Computed values

compound, space group, case, functional, remark, result
"Si2N2O (amorphous, surface groups per nm²: 1.7 NH2, 3.4 OH, 3.4 NH)", -, "etch step (*NH)2(*O)Si(OH) + H2O(g) + H2O(g) → (*NH)2Si(OH)2 + *OH + H2O(g) (H2O breaking the Si-O back bond, with a second H2O as the proton's relay), reacting Si: initial d(Si-O) = 1.62, 1.66 Å, d(Si-N) = 1.70, 1.73 Å, 1.66 Å bond broken, 1.18 nm² supercell", r2SCAN+rVV10, "one patch of a glass that a learned potential made; one site of one small amorphous model; the surface is metastable, as it has a lower form", "calculated thin-slab energy gap before the reaction step, taking surface states into account 4.44 eV; calculated electronic gap of the thin slab model at the TS geometry, counting surface states 4.13 eV"
[VO(OH)3](aq) + C4H6O6 ⇌ [VO(C4H4O6)(OH)(H2O)2](aq), -, "ligand, in any protonation state: L-tartrate", PBE0-D3(BJ)/SMD//B3LYP-D4 with 12 explicit outer waters, "not checked against measurements, and ωB97M-V/SMD's mean absolute error on binding constants is 2.5 log units", logarithm of the equilibrium constant (log_10 K) at 25 °C 1.2
F-43m AlAs with [Mg_Al] = 1.4×10²¹ cm⁻³ (6.25% of Al sites), -, "regularly spaced neutral dopants, constrained to the pristine r2SCAN cell, no SO coupling", r2SCAN, not checked against measurements, Fermi level position below the VBM in a rigid-band model of the undoped host with the same number of holes 0.228 eV; density of states at EF with the host bands unperturbed and EF shifted to give the same hole concentration 9e+21 per eV per cm³
α-cristobalite SiO2(101) with a single-silanol density of 4.9 nm⁻², -, "band of the bend of OH bonded to In (mixed with the torsion of OH bonded to Si; the higher in wavenumber of 2 such; one mode per cell) at the reacting site after the step In-O-H* + HfCl4 → In-O-HfCl3* + HCl (earlier: InMe3 binds at O-H and loses Me as CH4, then H2O replaces the grafted group's Me with OH, releasing CH4 (twice)), lateral cell size 1.6 nm²", r2SCAN+rVV10, not checked against measurements; the product may have lower forms, "integrated IR absorption intensity per cell, polarised along the surface normal 18 km/mol"
1L TaOFCl (NbOI2 prototype) with alternating Cl and F bridges and Cl-bridged metal dimers, -, "undisplaced configuration, lattice relaxed independently", r2SCAN+rVV10, not checked against measurements; it has no polar well, E_tot − E_tot(polar) 0.0 meV per 8-atom cell
4H-silicon carbide, "P63mc, No. 186", "substitutional Zr on the Si site, 4H phase, silicon k position, uncharged", r2SCAN + T-matrix, not checked against measurements, "lowest resonance frequency in phonon scattering from the phase shifts, including broad resonances 4.2 THz"
MIM capacitor of t-phase (P42/nmc) HfO2 (100) with its N-terminated TiN(111) top and bottom electrodes shorted, -, "8 cation planes thick, clamped to the polar phase's lattice, pseudocubic indices, fourfold axis in the plane along the polar phase's long axis, rock-salt TiN strained to fit the film, abrupt single-domain model, at the wider of its two interfaces", r2SCAN+rVV10, not checked against measurements; an electrode reconstructed; the film reconstructed here, area-normalised count of contacts from film hafnium to electrode titanium 14.0 per nm²; shortest Hf(film)–Ti(electrode) distance 3.00 Å; average Hf(film)–Ti(electrode) contact distance 3.45 Å
CH-covered Al-terminated Ni2Al3(10-11), -, simulation cell of 1.21 nm² in the surface plane, rev-vdW-DF2, the surface itself rearranges, work function of the adsorbate-covered surface at 9.9 per nm² 3.89 eV; Bader net charge per adsorbed species (mean) at 9.9/nm² -2.09 e; work function of the adsorbate-covered surface at 10.8 per nm² 3.79 eV; Bader net charge per adsorbed species (mean) at 10.8/nm² -2.11 e
supported Sn_4 cluster on W(110) with a half-monolayer (2×1) adlayer of O in 3-fold hollows, -, "lowest-energy geometry found, no chemical reaction with the support", RPBE, "the same calculation in r2SCAN+rVV10 missed its lab check; a larger cell may hold a lower, longer shape; the flat form isn't level", "−E_form per atom of the adsorbed cluster, relative to isolated adatoms (positive = stable) -0.14 eV; dissociation energy for loss of one atom as an isolated adatom -0.46 eV; average binding energy per atom of the supported cluster, free-atom reference (positive = bound) 2.69 eV; fragmentation energy into adsorbed clusters of 2 and 2 atoms -0.54 eV"
oxidative addition Rh(CH2CHCH2)(CO)2(g) + GeH4(g) → RhH(CH2CHCH2)(GeH3)(CO)2(g), -, -, r2SCAN-D4//ωB97X-D3(BJ), "the same calculation in ωB97M-V missed its lab check on transition metals' reaction enthalpies; a species has a lower, rearranged form", 298 K reaction enthalpy -25.4 kJ/mol
gold (Au), "Fm-3m, No. 225", "Ni diffusion via vacancies, occupying the Au lattice site, associated with a missing Au atom", r2SCAN, -, QTAIM (Bader) net atomic charge of Ni at the saddle point 0.54 e; Ni magnetic moment at the saddle point 1.09 Bohr magnetons; defect relaxation volume in the saddle-point configuration -8.4 Å^3; minimum Ni-Au distance at the transition state 2.57 Å
Sc-doped antipolar orthorhombic Pbca HfO2 with 6.25% Sc on the cation sites and 1.56% charge-compensating O vacancies on the O sites, -, "epitaxial constraint: polar phase (111), biaxial strain +3%, orientation of lowest energy for this phase, 1 SQS, Hf30Sc2O63", r2SCAN, not checked against measurements, calculated energy band gap (counting any defect levels) 4.14 eV
"NH2- and NH-covered beta-phase Si3N4(0001) (6.0 and 6.0 per nm², respectively)", -, "O atom (in a molecule with no bond to the surface; bonded to C and Si; one of 4 alike) of intact adsorbed Si(OEt)4, areal coverage of 0.67 per square nanometer", r2SCAN ΔSCF on r2SCAN+rVV10 geometries, not checked against measurements, O 1s core-level shift (CLS) referenced to O bonded to C and Si in gas-phase tetraethoxysilane -0.51 eV; initial-state part of the O 1s shift (relative to O bonded to C and Si in gaseous Si(OEt)4) 0.14 eV; final-state (screening) part of the O 1s shift (relative to O bonded to C and Si in gaseous Si(OEt)4) -0.65 eV
cubic gallium(III) phosphide, -, "defect pair of substitutional Mg on the Ga site and substitutional Si on the Ga site, charge 0, Cs symmetry, local vibrational mode: the 3rd highest of 4 found about its light atoms", PBEsol at r2SCAN's lattice, -, "harmonic vibrational frequency (64-site supercell, single k-point) 442 1/cm"
AlN(0001) with 75% F coverage relative to the top-layer Al sites, -, "surface F atom (bonded to Al, and to In of the adsorbate; 0.1 Å below the adsorbate-free surface's top heavy atom) beside intact adsorbed InMe3, areal coverage of 1.00 per square nanometer", HSE06 ΔSCF on r2SCAN+rVV10 geometries, "its lab check passed, but had no case like this; the slab has an unscreened polarization field; partly dissociated, with a bond stretched by over 18%; the slab's own field lowers the top's lines by roughly 0.55 eV against the substrate's; at best metastable, as a reacted form is lower; a bond of the surface opens", BE(F 1s) relative to E_vac of the surface prior to adsorption (single-line experimental calibration) 692.15 eV
"α-Al2O3 (0001) (hydroxylated, bridging OH: 15.3 nm⁻²)", -, "O atom (in a molecule with no bond to the surface; bonded to C and Ir; one of 6 alike) of intact adsorbed Ir(acac)3, areal coverage of 0.73 per square nanometer", r2SCAN+rVV10, -, oxygen–carbon bond length 1.28 Å; oxygen–iridium bond length 2.00 Å; z coordinate relative to the highest non-hydrogen atom of the slab without adsorbate 6.1 Å
zinc-blende gallium(III) arsenide, "F-43m, No. 216", "defect pair of substitutional Se on the As site and a H interstitial defect, charge +1, spin 1/2, about C3v symmetry, nucleus: Ga with 4 As at 2.44 to 2.45 Å, 5.86 Å from the atom with the most spin, mean of 3 alike", DD-PBE0 on HSE06 geometries, this charge is never the stable one; the isotropic part lacks core polarization, "A_iso(⁶⁹Ga) 30.7 MHz; b(⁶⁹Ga) (axial hf term, A∥ = a + 2b) 2.12 MHz"
boron phosphide (BP), "F-43m, No. 216", pure shear stress on the (111) plane in the [11-2] direction, r2SCAN, -, "lowest vibrational frequency of a small supercell strained 38.5% in shear (rigid translations removed, imaginary shown as negative) 5.99 THz"
SiO2 on Si(001), -, "Si atom (bonded to 1 P at 2.29 Å and 3 Si at 2.34 to 2.41 Å; bonded to the added P; 1.9 Å into the Si from the interface) at a Si dangling bond (backed by three Si, a model of the Pb1 centre) with P in place of the Si (charge 0; 0.6 Å into the Si from the interface) in a stack", PBEsol ΔSCF on HSE06 geometries, atoms' shifts narrowly missed their lab check; one small model of the interface; the frozen core made Si's shifts 12% too large in test molecules, "ΔBE (Si 2p, same atom, with defect minus without) 0.33 eV; initial-state component of the Si 2p CLS vs. the same atom in the defect-free cell 0.35 eV; Si 2p chemical shift due to final-state effects, relative to the same atom in the defect-free system -0.02 eV"
clean Si0.25Ge0.75(001)-2×1, -, "band of the bend of SiH bonded to two Ge and Si (2 modes per cell) at the reacting site after the step SiH3CH3(g) → SiH2CH3* + H* (at the two atoms of one dimer (bare Si and bare Si)), 2.5 nm² cell", PBEsol, the product may have lower forms, mean harmonic wavenumber weighted by IR intensity 573 1/cm
bare Ir(111), -, "ordered monolayer of the alcohol C4H10O (R-OH → RO* + ½ H2, R = butyl), 5.24 molecules per nm², 1 per cell", optB88-vdW on rev-vdW-DF2 geometries, not checked against measurements; noisy by about 0.05 eV, work function of the bare surface 5.77 eV
tetragonal (P42/nmc) ZrO2:Tb with Tb at a cation-site fraction of 18.8% and compensating V_O at an O-site fraction of 4.69%, -, "σ = 0, single SQS configuration, Zr26Tb6O61", r2SCAN+rVV10, nearer to cubic than to tetragonal, Tb effective coordination number 7.8; mean interatomic distance from Tb to its bonded neighbors 2.341 Å; Zr effective coordination number 6.7; mean interatomic distance from Zr to its bonded neighbors 2.157 Å; O effective coordination number 3.5; mean interatomic distance from O to its bonded neighbors 2.183 Å
"bare Ge(100), with buckled dimers (p(2×2))", -, "Si atom (bonded to 3 H and N; one of 3 alike) of intact adsorbed trisilylamine, coverage 0.78 per nm²", HSE06 ΔSCF on r2SCAN+rVV10 geometries, "not checked against measurements; at best metastable, as a reacted form is lower", Si 2p3/2 core-level shift with respect to gaseous SiH3(NSi2H6) (its Si bound to 3 H and N) -0.72 eV
monoclinic hafnia, -, "defect pair of substitutional W on the Hf site and the O vacancy, charge -1, spin 3/2, on the O site with 3 Hf at a mean 2.08 Å, about C1 symmetry, nucleus: W with 5 O at 2.02 to 2.68 Å, part of the defect and with the most spin", PBEsol on HSE06 geometries, -, integrated spin magnetization in the atom's Voronoi volume 1.955 electrons